First-principles data

| compound | space group | case | method | remark | result |
|---|---|---|---|---|---|
| atomic H adsorbed on Ru(0001) precovered with 1.3 cod per nm² | - | 1.59 nm² cell, cod: 1,5-cyclooctadiene | RPBE//rev-vdW-DF2 | the same calculation in rev-vdW-DF2 missed its lab check on clean surfaces; the clean surface's cell may differ in width | E_ads − E_ads(clean surface), positive if weaker 0.01 eV |
| V_O with 2 added F near the a-La₂O₃/a-SiO₂ interface | - | 1.8 Å deep in a-La₂O₃, measured from interface 1 | DFT (r2SCAN) | one site in one model; the defect moves or rebonds away from this site; a lower structure may be missing; includes a wider rearrangement of the stack; not checked against measurements | interstitial-F binding energy (positive if bound) relative to 2 separate F_i 5.2 Å into amorphous La₂O₃, Fermi energy at the a-La₂O₃ VBM 1.77 eV; binding energy relative to 2 separated F interstitials 5.2 Å deep in amorphous La₂O₃ (positive for binding), with the Fermi level at the a-La₂O₃ midgap 0.13 eV |
| monoclinic HfO₂ | - | barium on the hafnium site paired with the oxygen vacancy (Ba_Hf–V_O), charge 0, on the O site with 3 Hf at 2.04 to 2.14 Å, atom: Ba with 8 O at 2.38 to 3.24 Å, part of the defect | PBEsol ΔSCF on r2SCAN geometries | such values missed their lab check, which had only other elements | Ba 3d XPS chemical shift vs. Ba on the Hf site (q = -2) 1.76 eV |
| NbAl₃ | I4/mmm | interstitial nitrogen (Nᵢ) diffusion, along the fastest axis, which lies in the (001) plane, N₂ pressure of 1 bar, dilute-solution approximation, ignoring compound phases | RPBE + harmonic transition-state theory on rescaled r2SCAN geometries and vibrations | not checked against measurements | log₁₀ of the permeability Φ (atoms m⁻¹ s⁻¹) at 100 °C -12.7; log₁₀ of the permeability Φ (atoms m⁻¹ s⁻¹) at 400 °C 1.2; log₁₀ of the permeability Φ (atoms m⁻¹ s⁻¹) at 800 °C 7.7 |
| decomposition of surface-bound CH₃CH₂OH to surface-bound CH₂CH₂OH and H on Mo(110) with 2.7 coadsorbed CH₂CHCH₂ per nm² | - | cell cross-section 1.12 nm^2 | harmonic transition-state theory on optB88-vdW//rev-vdW-DF2 | the same calculation in rev-vdW-DF2 missed its lab check on clean surfaces' barriers; any barrier to entering the layer is left out | log10 of the probability of reaction per impinging gas molecule at 300 °C, provided the layer does not block it -3.7 |
| *Ti(CH₃)₂ + *H → *Ti(CH₃) + *CH₄ on the mixed Si/Ti-terminated Ti₅Si₃(0001) surface | - | - | r2SCAN+rVV10//rev-vdW-DF2 | this method puts whole depositions too far uphill; run without spin, with rev-vdW-DF2's change with spin added; the program warned about an electronic state | surface reaction energy ΔE, each adsorbate in its own cell 1.42 eV |
| bare RuO2(110) | - | ordered monolayer of the amine C6H7N (R-NH2 → RNH2*, R = phenyl), 3.4 molecules per nm², 2 per cell | rev-vdW-DF2 | not checked against measurements; r2SCAN+rVV10's magnetism here may be an artefact; without spin, though the layer may be magnetic | grafting energy per molecule from the vapour onto the ungrafted surface (favourable when negative) -2.06 eV; energy change per unit area on reaction of the gas with the uncoated surface (negative if energy is released) -7.0 eV/nm² |
| Al(CH₃)₃/Al₃Ti(110) (Al termination, CH₃CH(CH₃)O precoverage 3.6 nm⁻²) | - | cell cross-section 1.4 nm^2 | RPBE//rev-vdW-DF2 | the same calculation in rev-vdW-DF2 missed its lab check on clean surfaces; an adsorbed state may be short-lived; it binds differently on the clean surface | E_ads − E_ads(clean surface), positive if weaker 0.37 eV |
| alpha-Al2O3 | R-3c | C on O's site next to Y on Al's site, charge +3, spin 1/2, about C1 symmetry | PBEsol on HSE06 geometries | - | integrated spin density summed over all Al sites 0.08 electrons; integrated spin density summed over all C sites 0.56 electrons; integrated spin density summed over all O sites 0.31 electrons; integrated spin density summed over all Y sites 0.04 electrons |
| MgO | - | boron on the magnesium site paired with nitrogen on the oxygen site (B_Mg–N_O), charge -2, atom: Mg with 5 O at 2.06 to 2.15 Å, 1 N at 2.17 Å and 1 B at 2.51 Å, 2.2 Å from the defect | PBEsol ΔSCF on r2SCAN geometries | such values missed their lab check, which had only other elements; the frozen core may make Mg's shifts 10 to 20% too large | Mg 2p binding energy shift with respect to the pristine bulk -0.75 eV |
| rutile SnO2 | P42/mnm | Al on Sn's site next to Ta on Sn's site, in its lowest form at each charge | DD-r2SCAN | not checked against measurements | V_rel (q = 0) -9.3 Å3; slope of the defect formation energy versus biaxial strain in the (001) plane (tensile positive) for charge state 0 108 meV/%; formation energy change per unit tensile strain under [100] uniaxial stress, defect charge 0 22 meV/% |
| amorphous InGaZnO₄ cooled from the melt at 3 K/ps | - | O atom (bonded to 1 In, 2 Ga and 1 Zn; 2.48 Å from the defect) at an O vacancy (charge +2; the missing O was bonded to 1 Ga and 2 Zn; nearest metals Zn at 2.1 Å, Ga at 2.1 Å, Zn at 2.9 Å, In at 2.9 Å and Ga at 3.1 Å) | LAK on r2SCAN geometries | such values missed their lab check; a learned potential made the glass; includes a lasting rearrangement of the glass | electric quadrupole coupling constant C_Q of the O-17 nucleus 3.53 MHz |
| initially clean Ge(100)-p(2×2) with buckled dimers after adsorption of 6.3 I atoms per nm² | - | 1.28 nm^2 surface supercell | r2SCAN+rVV10 | - | Q_Bader (mean, before modification) of surface Ge that ends up bonded to 1 added I 0.07 e; mean QTAIM (Bader) atomic charge of surface Ge in the modified surface, 1 added I attached 0.27 e; initial mean bond distance to back-bonded Ge neighbors, intact bonds, for surface Ge that takes up 1 added I 2.500 angstrom; mean bond distance from surface Ge carrying 1 added I to its back-bonded Ge neighbors, intact bonds, after modification 2.474 angstrom |
| AlN | - | aluminum antisite on the nitrogen site (Al_N), M_tot = 2 μ_B at q = 0, M_tot = 1 μ_B at q = -1 | hybrid DFT (HSE06) | - | acceptor level (-/0) above Ev 4.01 eV; acceptor level (-/0) below Ec 1.58 eV |
| an extra Mo atom in amorphous Ge2As3Se5 | - | Fermi level at mid-gap | DD-PBE0 on r2SCAN geometries | not checked against measurements; a learned potential made the glass; no lower charge was tried; the guest binds to a flaw of the glass in some cells | stable charge state q 0.00 e |
| Pt | Fm3̄m | freestanding 1.13-nm-thick (111)-oriented thin film, thickness: 5 atomic layers, top-side adsorbate: ordered Cl at 7.5 atoms/nm², temperature: 300 K, transport direction: [101̄] | RPBE on rescaled PBEsol geometries | not checked against measurements; the adsorbed atoms are so close that they probably repel and overlap | Sharvin conductance per width GSh/W at a Fermi-level offset of -0.2 eV 21.5 G₀/nm; Sharvin conductance per width GSh/W at a Fermi-level offset of -0.1 eV 21.7 G₀/nm; Sharvin conductance per width GSh/W at a Fermi-level offset of +0.1 eV 16.4 G₀/nm; Sharvin conductance per width GSh/W at a Fermi-level offset of +0.2 eV 14.4 G₀/nm |
| free-standing β-Ga₂O₃ (001) slab (C2/m phase) with 6 cation layers | - | (2×1) cell, 1 × (O replaced by 2 Cl) on each face per 37 Å² cell, indexed on a 12.2 × 3.0 × 5.8 Å cell | PBEsol on r2SCAN+rVV10 geometries | not checked against measurements | surface energy σ (mean of both faces, relative to the crystal and free HCl and H2O at 0 K) 0.5 J/m2; energy relative to the bulk β (C2/m) phase and free HCl and H2O at 0 K 98.0 meV per cation; substitution energy per O replaced with 2 Cl, relative to the clean slab, with HCl as reactant and H₂O as by-product (negative if exothermic) -2.120 eV |
| Si | Fd-3m | interstitial Mg at the perfect screw dislocation, Burgers vector 1/2⟨110⟩, line along ⟨110⟩, core structure: glide set, reconstructed with a double period, one defect per 15.4 Å of line | DFT (r2SCAN) | not checked against measurements; an electronic state is unsure | Fermi level above the bulk VBM at which the defect at the core changes between charge states +1 and 0 0.39 eV; charge transition level ε(+2/+1) in the bulk, relative to the VBM 0.58 eV |
| amorphous InGaZnO_x (In/Ga/Zn molar ratio 1/4/1) | - | Ga atom (bonded to 5 O; 2.30 Å from the defect) at an O vacancy holding two H (charge +2; as one H on metal and a hydroxyl; the missing O was bonded to 2 Ga and 1 Zn; nearest metals Ga at 1.8 Å, Ga at 1.9 Å, Zn at 2.6 Å, Ga at 2.9 Å and Ga at 3.7 Å) | DFT (r2SCAN) | such values missed their lab check; a learned potential made the glass | quadrupole interaction constant C_Q of the ⁷¹Ga nucleus 10.3 MHz; EFG asymmetry parameter η 0.70 |
| amorphous oxide of In and Zn in the atomic ratio 5:1 | - | In atom (bonded to 5 O; 2.86 Å from the defect) at an O vacancy holding two H (charge +2; as one H on metal and a hydroxyl; the missing O was bonded to 3 In; nearest metals In at 1.9 Å, In at 2.2 Å, In at 2.7 Å, In at 3.1 Å and In at 3.3 Å) | LAK on r2SCAN geometries | such values missed their lab check, which had only other elements; a learned potential made the glass | ¹¹⁵In quadrupole coupling C_Q (eQV_zz/h) -108 MHz |
| α-cristobalite SiO₂(101) slab terminated by 2.4 Me3SiO and 2.4 OH groups per nm² of surface | - | C atom (in a molecule with no bond to the surface; bonded to H, 2 C and Hf; one of 5 alike) of intact adsorbed HfCp(NMe2)3, adsorbed at an areal density of 0.61/nm² | PBEsol ΔSCF on r2SCAN+rVV10 geometries | its lab check passed, but had no case like this; one of several forms of this termination | BE(C 1s) relative to E_vac of the surface prior to adsorption (single-line experimental calibration) 289.22 eV |
| amorphous InGaZnO_x (In/Ga/Zn molar ratio 3/2/1) | - | O atom (bonded to 2 In and 1 Ga; 3.44 Å from the defect) at an O vacancy holding one H (charge +1; as H on metal; the missing O was bonded to 2 In, 1 Ga and 1 Zn; nearest metals In at 2.0 Å, In at 2.1 Å, Ga at 2.7 Å, Zn at 2.9 Å and Zn at 3.0 Å) | HSE06 on r2SCAN geometries | such values missed their lab check; a learned potential made the glass | electric quadrupole coupling constant C_Q of the O-17 nucleus 4.30 MHz |
| amorphous oxide of In and Ga in the atomic ratio 1:2 | - | Ga atom (bonded to 4 O; 3.06 Å from the defect) at an O vacancy holding two H (charge 0; as two H on metals; the missing O was bonded to 1 In and 2 Ga; nearest metals Ga at 2.0 Å, Ga at 2.2 Å, In at 2.3 Å, Ga at 2.8 Å and Ga at 3.5 Å) | LAK on r2SCAN geometries | such values missed their lab check; a learned potential made the glass | quadrupole interaction constant C_Q of the ⁷¹Ga nucleus 20.2 MHz |
| ordered Mg₀.₅Zn₀.₅O | Pmc2₁ | tantalum interstitial defect (Taᵢ), ordered alloy, under the most favorable growth conditions for the defect, Δμ_Ta = -3.13 eV relative to the elemental phase | r2SCAN with HSE06 band edges | a lower state may be missing; the host itself is unstable; the chemical potentials are unsure; not checked against measurements | E_f(q = +1, EF = E_VBM) 4.64 eV |
| amorphous InGaZnO_x (In/Ga/Zn molar ratio 2/1/2) | - | 14 Ga atoms, no defects, quench #7 | DFT (r2SCAN) | such values missed their lab check; a learned potential made the glass | mean absolute ⁷¹Ga quadrupolar coupling constant C_Q over all sites 16.2 MHz; average magnitude of C_Q(⁷¹Ga) for the 7 Ga atoms bonded to 4 O 15.6 MHz; average magnitude of C_Q(⁷¹Ga) for the 7 Ga atoms bonded to 5 O 16.7 MHz |
| Ge-Ge bond oxidation of GeH(OH)₂-GeH₃ (germanium cluster model) by H₂O₂ with HF in aqueous solution | - | 3 more explicit waters, c(etchant) = 1 mol/L, etchant preassembled, oxidation in multiple steps | PBE0-D3(BJ)/SMD//B3LYP-D4 | this method missed its lab check; ωB97M-V's barriers for Ge and SiGe are far above those from measured etch rates | largest free energy barrier at 25 °C measured from the reactants or any preceding minimum 109.8 kJ mol⁻¹; per-bond log10 TST rate (rate in s⁻¹) for 1 M preassociated etchant at T = 25 °C -6.4 |
| BH₃/Rh(100) | - | - | optB88-vdW//rev-vdW-DF2 | the same calculation in rev-vdW-DF2 missed its lab check | Ead (negative = bound) -2.55 eV |
| WN | Pm3̄m | helium trapped by the nitrogen vacancy | PBEsol on rescaled r2SCAN geometries | not checked against measurements; a site further from the vacancy may bind it more | log10 of the vacancy concentration per host atom required to trap 50% of the He at 100 °C -1.7; log10 of the vacancy concentration per host atom required to trap 50% of the He at 400 °C -1.4; log10 of the vacancy concentration per host atom required to trap 50% of the He at 800 °C -1.3 |
| surface reaction BH₂N(C(CH₃)(NCH₃))(CH₃)(ads) → Me-amd(ads) + BH₂(ads) on Co(0001) | - | Me-amd: N,N'-dimethylacetamidinate | RPBE//rev-vdW-DF2 | not checked against measurements; a lower, chelated state may have been missed | surface reaction energy ΔE, each adsorbate in its own cell 0.68 eV |
| W | Im-3m | La migration by the vacancy mechanism, on W's site, paired with a vacancy of W | DFT (r2SCAN) | this method missed its lab check on differences between solutes; may not be converged with the cell's size | Q with thermal equilibrium vacancies 4.86 eV; extrinsic diffusion activation energy (fixed vacancy concentration) 1.25 eV |
| amorphous In-Ga-Zn oxide (In:Ga:Zn = 2:3:1) | - | O atom (bonded to 1 In and 2 Ga; 3.30 Å from the defect) at interstitial H (charge -1; as H on metal; nearest metals Ga at 1.5 Å, Ga at 2.4 Å, Ga at 2.8 Å, Ga at 3.1 Å and Ga at 3.3 Å) | LAK on r2SCAN geometries | such values missed their lab check; a learned potential made the glass; usually not the lowest form at this charge; includes a lasting rearrangement of the glass | electric quadrupole coupling constant C_Q of the O-17 nucleus -4.94 MHz |
| V_S–Se_S vacancy–substitution complex, coplanar, in isolated monolayer 2H-MoS₂ | - | - | rev-vdW-DF2 | not checked against measurements | pair binding energy (neutral pair from neutral constituents, isolated defects minus complex) 0.01 eV |